Simulation summary

When adsorbed cyclo[C(CH3)(SiI)CHCHCHCH] on ScSi(010) with Sc/Si termination (lattice axes ordered c < a < b) is calculated with optB88-vdW//rev-vdW-DF2 (remark: the same calculation in rev-vdW-DF2 missed its lab check; some starts fell apart, so it may be short-lived), the ΔE_f [CH4(g)/SiH4(g)/HI(g)/H2(g) reference] is 4.96 eV.

When interstitial H in amorphous In-Sc oxide (In:Sc = 5:1) (mean over sites, Fermi level at the conduction band minimum, against ½H2) is calculated with HSE06 (relaxed in HSE06) (remark: a learned potential made the glass; not checked against measurements; some of its traps are shallow in r2SCAN, and may ionise in a larger cell), the energy of formation for charge state -1 is 0.67 eV.

When Cl occupying the oxygen site in amorphous 3:2:1 In-Ga-Zn oxide (site: O, original coordination: 2 Ga (1.86, 1.95 Å) + 1 In (2.15 Å), Fermi level: CBM, reference states: ½Cl2 and ½O2) is calculated with HSE06 (remark: a learned potential made the glass; not checked against measurements; one site in one model; includes a lasting rearrangement of the glass), the energy of formation for charge state +1 is 0.99 eV.

When O interstitial defect in a low-density amorphous InGaZnO4 network (5.53 g cm⁻³) (site hosting a peroxo group at defect charge 0, one O neighboring Zn at 1.96 Å and In at 2.13 Å, its partner three In at 2.18, 2.24 and 2.33 Å, Fermi level at the bottom of the conduction band, with respect to 1/2 O2) is calculated with r2SCAN (remark: a learned potential made the glass; not checked against measurements, and a related check on crystals missed; a single hole may be bound too weakly; one site in one model; includes a lasting rearrangement of the glass), the energy of formation for charge state -1 is -0.11 eV.

When SiH3SiHSiH3 adsorbed at Co/Si-terminated CoSi(100) with 3.2 nm⁻² of pre-adsorbed Me-amd (1.56 nm² cell, Me-amd: N,N'-dimethylacetamidinate) is calculated with rev-vdW-DF2 (remark: this method missed its lab check on clean surfaces; the layer has a lower arrangement that the search missed), the formation energy referenced to gas-phase SiH4 and H2 is 0.22 eV.

When cyclo[CH2CH2CH2CH2CH] adsorbate on the Si/Ti-terminated (131) surface of C54-phase TiSi2 (axis setting a < b < c) is calculated with RPBE//rev-vdW-DF2 (remark: the same calculation in rev-vdW-DF2 missed its lab check), the formation energy referenced to gas-phase CH4 and H2 is 4.85 eV.

We ran r2SCAN+rVV10//rev-vdW-DF2 on CH3C(CH)OH on η2-CuAl(001), Al/Cu termination, axes chosen so that b < c < a (remark: the same calculation in rev-vdW-DF2 missed its lab check; some starts fell apart, so it may be short-lived) and found that its reaction energy to form it from the gases CH4, H2O and H2 is 2.74 eV.

We ran HSE06 on an interstitial O2 molecule in amorphous In-Ga-Zn oxide (In:Ga:Zn = 2:1:3) (at a site beside a void where it rests at charge 0 as a triplet O2 molecule, with O bonded to Zn at 2.36 Å, Zn at 2.43 Å, and O bonded to Zn at 2.20 Å, Fermi level at the conduction band minimum, against O2 gas) (remark: a learned potential made the glass; not checked against measurements, and a related check on crystals missed; without dispersion; one site in one model; includes a lasting rearrangement of the glass) and found that its energy of formation for charge state -2 is 0.37 eV.

We ran HSE06 on Hf on Si's site near the interface of pseudomorphic Si0.75Ge0.25 on Si(001) (2.1 Å into the Si0.75Ge0.25 from interface 1, at a site bonded to 4 Si, Fermi level at the VBM of Si0.75Ge0.25, against hcp Hf and Si) (remark: one site in one model; a hybrid's energy for a metal is a doubtful reference; not checked against measurements) and found that its formation energy for a defect charge of 0 is 2.50 eV.

We ran HSE06 on an O interstitial near the Al2SiO5/GaN(0001) interface (0.4 Å into the amorphous Al2SiO5 from interface 2, the N face, (000-1), of GaN against Al2SiO5, bonded to 1 H + 1 N at charge 0, bonded to 2 Al at charge -2, Fermi level at the VBM of GaN, against O2 molecules) (remark: one site in one model; the defect moves or rebonds away from this site; not checked against measurements) and found that its formation energy for a defect charge of 0 is 0.28 eV.

We ran HSE06 on interstitial F in amorphous In-Ga-O with an In/Ga atomic ratio of 1/2 (site where it relaxes to a fluoride ion in the -1 charge state, d(F–Ga) = 1.98 Å, d(F–In) = 2.17, 2.29 Å, E_F = E_C, μ_F = ½E(F2)) (remark: a learned potential made the glass; not checked against measurements; one site in one model; includes a lasting rearrangement of the glass) and found that its energy of formation for charge state -1 is -3.01 eV.

We ran rev-vdW-DF2 on Ir(cod)Cp adsorbed on Ir(211) precovered with 7.7 NH per nm² (1.82 nm² cell, cod: 1,5-cyclooctadiene) (remark: this method missed its lab check on clean surfaces) and found that its formation energy (against Ir(cod)Cp(g)) is -1.06 eV and its ΔE_ads relative to the clean surface (positive = weaker adsorption) is 2.93 eV.